DFT results

SiO$_{2}$/Si(111) stack, O atom (bonded to 2 Si at 1.60 to 1.61 Å with an angle of 149°; 5.5 Å into the amorphous SiO2 from the interface) in a stack | HSE06 ΔSCF (remark: atoms' shifts narrowly missed their lab check; one small model of the interface) | core-level O 1s binding-energy shift (relative to the mean line inside the amorphous SiO2): -0.06 eV